{"compound": "reaction Al(iPr-amd)* → Al* + iPr-amd* on Cu(111)", "system": "iPr-amd: N,N'-diisopropylacetamidinate", "method": "r2SCAN+rVV10//rev-vdW-DF2", "remark": "this method puts whole depositions too far uphill", "reaction energy with each species adsorbed separately [eV]": 1.80}